{"formula": "La2MoN4Ti", "sg": "P-6m2", "xc": "DFT-PBEsol", "near-Fermi-level density of states (DOS, window half-width ≈ 0.2 eV) [states/eV per atom]": 0.263}
{"formula": "N3PPt", "sg": "Amm2", "xc": "DFT (LDA)", "remark": "doubtful: it relaxed to a cell whose proportions differ from the given one's by over 8%", "computed electronic band gap [eV]": 0.0}
{"formula": "Pb4SSe3", "sg": "I4/mmm", "xc": "PW91", "remark": "doubtful: the gap is so narrow that the bands may be inverted", "orientationally averaged effective hole mass (harmonic average) [mₑ]": 0.096}
{"formula": "O3SrTi", "sg": "Amm2", "case": "at 4.5 GPa", "xc": "HSEsol", "computed lowest direct bandgap [eV]": 3.615, "experiment": "O3SrTi (cubic perovskite) at ambient pressure: smallest direct gap = 3.75 eV (Γ-Γ)"}
{"formula": "hexagonal O3W", "sg": "P6/mmm", "case": "-1% uniaxial strain along [11-20]", "xc": "DFT-PBE", "effective mass of electrons [mₑ]": 0.26, "experiment": "unstrained O3W (P21/c): electron mass = 0.9 m_e (298 K, approximate value)"}
{"formula": "IrNiW4", "sg": "R-3m", "xc": "DFT-PBEsol", "mass per unit volume [g cm⁻³]": 16.37, "average nearest-neighbor distance [Å]": 2.529, "a [Å]": 3.837, "c-axis length [Å]": 23.55, "mean distance d_avg of the 8 nearest atoms from the Ir site [Å]": 2.640}
{"formula": "BN", "case": "2D sheet", "xc": "r²SCAN+D3(BJ)-ATM", "remark": "without LO-TO splitting", "highest Γ-point phonon frequency [cm-1]": 1373}
{"formula": "ordered Ga0.5Al0.5N", "sg": "P3m1", "case": "+1.5% biaxial strain in the (11-20) plane, other dimensions held", "xc": "DFT-PBE", "effective mass of electrons [mₑ]": 0.21}
{"formula": "CdCl2", "case": "2D sheet", "xc": "PET-OMat-S (machine-learned potential)", "average two-dimensional elastic modulus E2D [N/m]": 23.83}
{"formula": "Ti3MoS8", "sg": "P-6m2", "xc": "vdW-DF-cx", "remark": "doubtful", "near-Fermi-level density of states (DOS, window half-width ≈ 0.4 eV) [states/eV per atom]": 0.270}
{"formula": "C2NbSc", "sg": "R-3m", "xc": "PET-OMat-S (machine-learned potential)", "atomic volume [Å3/atom]": 12}
{"formula": "CrTaTe4", "sg": "P2/m", "case": "-2% uniaxial strain along [010]", "xc": "rev-vdW-DF2", "atomic volume [Å3/atom]": 26}
{"formula": "beta-AlF3", "xc": "HSE06@PBE", "computed electronic band gap [eV]": 9.8, "experiment": "AlF3 (R-3c): band gap = 11.0 eV (approximate value)"}
{"formula": "CO2", "sg": "P6_222", "xc": "DFT-PBE", "computed electronic band gap [eV]": 5.9}
{"formula": "ordered W0.75Mo0.25", "sg": "R-3m", "case": "+2% biaxial strain in the (0001) plane, other dimensions held", "xc": "DFT-r2SCAN", "near-Fermi-level density of states (DOS, window half-width ≈ 0.2 eV) [states/eV per atom]": 0.441, "⟨vF⟩ [10⁵ m/s]": 7.787, "energy difference ΔE with respect to the unstrained lattice [meV atom⁻¹]": 26.64, "direction-averaged in-plane stress σip (positive for tension) [GPa]": 12.94}
{"formula": "cubic perovskite BaO3Zr", "case": "-2.4% uniaxial strain along [110]", "xc": "DFT-r2SCAN", "remark": "doubtful", "orientationally averaged effective hole mass (harmonic average) [mₑ]": 1.221}